Compound & Case & Method & Remark & ΔE per added surface charge pair vs. the bare slab (ΔE < 0 is favorable) [eV] \\
\hline
freestanding ZrO2 membrane with (001) faces and 6 cation layers, derived from the polar oIII polymorph (Pca2_1) & polar axis c, with 1 × (O²⁻ added on the positive face and O²⁻ taken off on the negative face) per 27 Å² cell, faces named by its polarization as cut & one-shot HSE06 on r2SCAN+rVV10 orbitals and geometries & not checked against measurements; the film left that phase as it relaxed, and what it became depends on the search; rough, as the bare film leaves this phase & 0.000 \\